| crystal | symmetry | case | theory | remark | result |
|---|---|---|---|---|---|
| actinium arsenide AcAs | No. 225 | - | r2SCAN+rVV10 | - | bulk elastic modulus 66 GPa |
| Y2GeP | No. 63 | - | HSE06 | - | theoretical density 5.12 g/cm³; energy relative to competing phases 10 meV atom⁻¹ |
| cesium dysprosium sulfide CsDy5S8 | No. 12 | substitutional Rb impurity at the Dy site | the study of a defect in DD-RSH-CAM (with r2SCAN+rVV10's lattice and size correction) | 4f levels left out | defect acceptor level above the VBM (DD-RSH-CAM) 1.58 eV; depth of the deepest CTL from the closest band edge (DD-RSH-CAM functional) 1.58 eV |
| ruthenium molybdenum selenide RuMo7Se16 | No. 1 | - | HSE06 | - | calculated band gap E_g 0.72 eV |
| barium lanthanum oxide BaLaO | No. 129 | no spin | r²SCAN | - | theoretical density 4.00 g/cm³; energy of cohesion 4.92 eV/atom; DOS(E_F) 1.234 per eV per atom |
| Mn2Co3Ga | Cmmm | (100) surface | r²SCAN | - | surface energy per unit area 2.14 J/m^2 |
| potassium zinc arsenide KZnAs | No. 194 | (0001) surface plane | RPBE | - | E_ads(H) from RPBE 0.73 eV |
| Ag2ZnSiTe4 | No. 121 | - | r2SCAN+rVV10 | - | net spin moment 0.00 Bohr magnetons per atom |
| K2PbO2 (potassium plumbite) | No. 2 | - | the study of doping limits (r2SCAN, against HSE06's band edges) | - | p-type doping limit above the VBM 0.17 eV |
| Nb2C (diniobium carbide) | No. 227 | - | r²SCAN | - | net spin moment 0.00 Bohr magnetons per atom |
| Cu2ZnSiSe2S2 | Pc | - | r²SCAN | - | V/N 19.5 Å³/atom |
| hafnium niobium carbide HfNbC | No. 31 | - | r²SCAN | - | shear elastic modulus 109 GPa; Young modulus 278 GPa |